Simulation summary

Compound  System  Method  Remark  Result
low-density amorphous SiO<sub>2</sub> with a single La interstitial  net charge +1, mean of per-cell minimum-energy sites  r²SCAN  the glass is a bond-switching model  Bader charge of La 2.25 e; net spin moment 0.0 μB
lanthanum interstitial in amorphous Na<sub>2</sub>Si<sub>2</sub>O<sub>5</sub>  net charge +3, mean of per-cell minimum-energy sites  r²SCAN  a learned potential made the glass  Bader charge of La 2.24 e; net spin moment 0.0 μB
lanthanum interstitial in amorphous TaB<sub>2</sub>  inserted into the largest voids, then relaxed, average over sites  r²SCAN  a learned potential made the glass  Bader charge of La (at the easiest hop's saddle) 1.04 e; Bader volume of La (at the easiest hop's saddle) 18.6 Å³; magnetic moment of La (at the easiest hop's saddle) 0 μB; distance from La to its nearest atom (at the easiest hop's saddle) 2.53 Å
an extra La atom in amorphous GeO2  charge +1, mean over cells' lowest sites  r²SCAN  a learned potential made the glass  Bader charge of La 2.26 e; net spin moment 0.0 μB
lanthanum interstitial in amorphous NbN  inserted into the largest voids, then relaxed, average over sites  r²SCAN  a learned potential made the glass  Bader charge of La (at the easiest hop's saddle) 1.50 e; Bader volume of La (at the easiest hop's saddle) 19.1 Å³; magnetic moment of La (at the easiest hop's saddle) 0 μB; distance from La to its nearest atom (at the easiest hop's saddle) 2.44 Å